A Ga atom (neighbours O at 1.84, 1.88 and 1.92 Å; H at 1.53 Å; nearest metal In at 2.99 Å; 1.53 Å from the defect) at an O vacancy holding one H (charge -1; as H on metal; the missing O was bonded to 1 In, 1 Ga and 1 Zn; nearest metals In at 2.0 Å, Zn at 2.0 Å, Ga at 2.0 Å, Ga at 3.0 Å and Zn at 3.7 Å) in amorphous InGaZnO4 with a low mass density of 4.75 g cm⁻³ was studied in r²SCAN ΔSCF (remark: not checked against measurements; a learned potential made the glass; it may ionize in a larger cell; metals trap two of the electrons, and in HSE06 such forms are almost never as stable as charge +1; without the cell's charged background, about 0.2 eV higher per unit of positive charge), where its EB(Ga 2p) − ⟨EB(Ga 2p, defect-free film)⟩ equals -0.28 eV. Within PBEsol ΔSCF on r²SCAN geometries, a defect pair of N incorporated on the O sublattice and an O monovacancy (N_O–V_O) in beta-gallium oxide (charge -1, on the O site with 3 Ga at 1.84 to 1.94 Å and the O site with 4 Ga at 1.87 to 2.07 Å, atom: Ga with 4 O at 1.92 to 2.12 Å and 1 N at 1.94 Å, 1.9 Å from the defect) (remark: such values missed their lab check, which had only other elements) is found to have a Ga 2p core-level shift relative to the same site in the perfect crystal of -0.46 eV and a Ga 2p binding energy minus its site-averaged value in the defect-free lattice of -0.53 eV. Within LAK ΔSCF on r²SCAN geometries, a Ga atom (with a share of the trapped electrons; neighbours O at 1.95, 2.03 and 2.03 Å; nearest metal Zn at 2.50 Å; 2.89 Å from the defect) at interstitial H (charge -1; as a hydroxyl; nearest metals Zn at 2.5 Å, In at 2.7 Å, In at 2.8 Å, Ga at 2.9 Å and Zn at 2.9 Å) in amorphous In-Ga-Zn oxide (In:Ga:Zn = 2:2:1) (remark: not checked against measurements; a learned potential made the glass; it may ionize in a larger cell; metals trap two of the electrons, and in HSE06 such forms are almost never as stable as charge +1; includes a lasting rearrangement of the glass; without the cell's charged background, about 0.2 eV higher per unit of positive charge) is found to have an EB(Ga 2p) − ⟨EB(Ga 2p, defect-free film)⟩ of -0.50 eV. A Ga atom (neighbours O at 1.83, 1.85, 1.87 and 1.88 Å; nearest metal In at 2.95 Å) in a-InGaZnO (In:Ga:Zn = 2:1:1) (no defects, quench #3) was studied in LAK ΔSCF on r²SCAN geometries (remark: not checked against measurements; a learned potential made the glass), where its EB(Ga 2p) − ⟨EB(Ga 2p, defect-free film)⟩ equals 0.44 eV. A Ga atom (bonded to 1 H at 1.84 Å and 4 N at 1.98 to 2.04 Å; bonded to the added H; 4.2 Å into the Al0.25Ga0.75N from the interface at the Ga face (0001) of GaN) (the higher in binding energy of 2 such) at interstitial H (charge -1; 4.8 Å into the Al0.25Ga0.75N from the interface at the Ga face (0001) of GaN) in a stack of epitaxial Al0.25Ga0.75N constrained to the in-plane lattice of its GaN(0001) substrate was studied in r²SCAN ΔSCF on HSE06 geometries (remark: atoms' shifts narrowly missed their lab check; one small model of the interface; the alloy is an ordered stand-in), where its XPS binding-energy shift of Ga 2p from the same atom's defect-free value equals -0.70 eV. A Ga atom (neighbours O at 1.82, 1.83, 1.84 and 1.85 Å; nearest metal Ga at 2.99 Å; 3.81 Å from the defect) at interstitial H (charge +1; as a hydroxyl; nearest metals Zn at 2.3 Å, Zn at 2.6 Å, Zn at 2.6 Å, In at 2.7 Å and In at 2.8 Å) in a-InGaZnO (In:Ga:Zn = 1:1:2) was studied in r²SCAN ΔSCF (remark: not checked against measurements; a learned potential made the glass; without the cell's charged background, about 0.2 eV higher per unit of positive charge), where its EB(Ga 2p) − ⟨EB(Ga 2p, defect-free film)⟩ equals -0.22 eV. Within r²SCAN ΔSCF, a Ga atom (neighbours O at 1.79, 1.81, 1.87 and 2.11 Å; nearest metal Ga at 3.13 Å; 3.92 Å from the defect) at an O vacancy (charge +2; the missing O was bonded to 3 Ga; nearest metals Ga at 1.9 Å, Ga at 1.9 Å, Ga at 2.4 Å, Zn at 2.7 Å and Zn at 3.1 Å) in a-InGaZnO (In:Ga:Zn = 1:3:2) (remark: not checked against measurements; a learned potential made the glass; without the cell's charged background, about 0.2 eV higher per unit of positive charge) is found to have an EB(Ga 2p) − ⟨EB(Ga 2p, defect-free film)⟩ of 0.69 eV. A defect pair of a Ga monovacancy and a N monovacancy (V_Ga–V_N) in alpha-gallium nitride (charge 0, atom: Ga with 4 N at 1.86 to 2.00 Å, 3.1 Å from the defect) was studied in r²SCAN ΔSCF (remark: such values missed their lab check, which had only other elements), where its Ga 2p core-level shift relative to the perfect crystal equals -0.64 eV, its initial-state Ga 2p binding-energy shift with respect to the pristine crystal equals -0.63 eV and its final-state contribution to the Ga 2p core-level shift relative to the perfect crystal equals -0.01 eV. A metal with a share of the trapped electrons at an O vacancy (charge 0) in amorphous Ga-Zn mixed oxide with a molar Ga-to-Zn ratio of 1:1 was studied in r²SCAN ΔSCF (remark: not checked against measurements; a learned potential made the glass), where its Ga 2p core-level shift (CLS) averaged over 10 Ga sites and referenced to the mean Ga binding energy in the defect-free film equals -0.43 eV, its lower end of the range of Ga 2p binding-energy shifts ΔEb at 10 Ga sites (zero at the Ga mean of the film without defects) equals -0.66 eV, its highest Ga 2p core-level shift among 10 Ga sites, relative to the mean Ga 2p binding energy of the defect-free film equals -0.10 eV, its dispersion (1 s.d.) of gallium 2p core-level shifts among the 10 such sites occupied by gallium equals 0.16 eV, its Zn 2p core-level shift (CLS) averaged over 5 Zn sites and referenced to the mean Zn binding energy in the defect-free film equals 0.09 eV and its lower end of the range of Zn 2p binding-energy shifts ΔEb at 5 Zn sites (zero at the Zn mean of the film without defects) equals -0.22 eV. A Ga atom (with a share of the trapped electrons; neighbours O at 1.88, 1.89 and 1.90 Å; nearest metal Ga at 2.56 Å; 1.6 Å from the defect) at an O vacancy (charge 0; the missing O was bonded to 2 Ga and 1 Zn; nearest metals Ga at 1.6 Å, Ga at 1.6 Å, Zn at 2.9 Å, Zn at 3.4 Å and Zn at 3.4 Å) in amorphous Ga-Zn mixed oxide with a molar Ga-to-Zn ratio of 1:2 was studied in HSE06 ΔSCF on r²SCAN geometries (remark: not checked against measurements; a learned potential made the glass; includes a lasting rearrangement of the glass), where its EB(Ga 2p) − ⟨EB(Ga 2p, defect-free film)⟩ equals -0.21 eV. A Ga atom (with a share of the trapped electrons; neighbours O at 1.84, 1.89 and 2.03 Å; nearest metal Ga at 2.57 Å; 1.54 Å from the defect) at an O vacancy (charge 0; the missing O was bonded to 3 Ga; nearest metals Ga at 1.4 Å, Ga at 1.5 Å, Ga at 2.3 Å, Ga at 2.7 Å and Ga at 3.4 Å) in amorphous In-Ga oxide (In:Ga = 1:5) was studied in r²SCAN ΔSCF (remark: not checked against measurements; a learned potential made the glass; includes a lasting rearrangement of the glass), where its EB(Ga 2p) − ⟨EB(Ga 2p, defect-free film)⟩ equals -0.14 eV. Within r²SCAN ΔSCF, Zr incorporated on the Ga sublattice (Zr_Ga) in zincblende gallium arsenide (charge +1, atom: Ga with 4 As at 2.44 to 2.48 Å, 4.1 Å from the defect) (remark: such values missed their lab check, which had only other elements; one k-point can split like atoms by about 0.3 eV) is found to have a Ga 2p core-level shift relative to the perfect crystal of 0.27 eV, an initial-state Ga 2p binding-energy shift with respect to the pristine crystal of 0.28 eV and a final-state contribution to the Ga 2p core-level shift relative to the perfect crystal of -0.01 eV. A Ga atom (bonded to 4 O at 1.79 to 1.88 Å; 1.1 Å into the amorphous InGaZnO4 from the interface) in a stack of amorphous HfO2 on an amorphous InGaZnO4 substrate was studied in PBEsol ΔSCF on HSE06 geometries (remark: atoms' shifts narrowly missed their lab check; one small model of the interface), where its Ga 2p CLS vs. mean BE inside a-InGaZnO4 equals -0.17 eV, its Ga 2p binding-energy shift in the initial-state approximation, referenced to the mean line inside the amorphous InGaZnO4 layer equals -0.18 eV and its core-hole screening contribution to the Ga 2p shift with respect to the average line in the interior of the amorphous InGaZnO4 equals 0.01 eV. A Ga atom (neighbours O at 1.83, 1.89, 1.91, 1.99 and 2.17 Å; nearest metal Zn at 2.86 Å) in a-InGaZnO (In:Ga:Zn = 4:2:3) (no defects, quench #2) was studied in r²SCAN ΔSCF (remark: not checked against measurements; a learned potential made the glass), where its EB(Ga 2p) − ⟨EB(Ga 2p, defect-free film)⟩ equals 0.07 eV. A Ga atom (with a share of the trapped electrons; neighbours O at 1.92, 1.94 and 2.04 Å; nearest metal In at 2.76 Å; 1.43 Å from the defect) at an O vacancy holding one H (charge -1; as H on metal; the missing O was bonded to 3 In and 1 Ga; nearest metals Ga at 1.4 Å, In at 2.0 Å, In at 2.5 Å, In at 3.6 Å and Ga at 3.9 Å) in a-InGaZnO (In:Ga:Zn = 3:1:1) was studied in LAK ΔSCF on r²SCAN geometries (remark: not checked against measurements; a learned potential made the glass; metals trap two of the electrons, and in HSE06 such forms are almost never as stable as charge +1; without the cell's charged background, about 0.2 eV higher per unit of positive charge), where its EB(Ga 2p) − ⟨EB(Ga 2p, defect-free film)⟩ equals -0.02 eV. Within LAK ΔSCF on r²SCAN geometries, the nearest metal to an H on metal at an O vacancy holding one H (charge +1) in amorphous In-Ga mixed oxide with a molar In-to-Ga ratio of 3:1 (remark: not checked against measurements; a learned potential made the glass; without the cell's charged background, about 0.2 eV higher per unit of positive charge) is found to have a Ga 2p core-level shift (CLS) averaged over 7 Ga sites and referenced to the mean Ga binding energy in the defect-free film of 0.24 eV, a lower end of the range of Ga 2p binding-energy shifts ΔEb at 7 Ga sites (zero at the Ga mean of the film without defects) of -0.13 eV and a highest Ga 2p core-level shift among 7 Ga sites, relative to the mean Ga 2p binding energy of the defect-free film of 0.48 eV.